DFT results

crystal & case & functional & IAO partial charge of Si [e] & mean intrinsic atomic orbital charge per catecholate ligand [e] & IAO group charge averaged over the hydroxide ligands [e] & q_IAO(most positive H) [e] \\
\hline
aqueous [Si(C6H4O2)2(OH)2]²⁻ & octahedral, singlet, ligand bound by 4 phenolic O; ligand, in any protonation state: catecholate & ωB97M-V/SMD//B3LYP-D4 with no outer waters & 1.80 & -1.31 & -0.59 & 0.379 \\